Crystal  Symmetry  Functional  Remark  Highest phonon wavenumber at q = 0 (without LO–TO splitting) [cm⁻¹]
BeKN  Cmce, No. 64  PET-MAD-S 1.6 (machine-learned potential)  without LO-TO splitting  928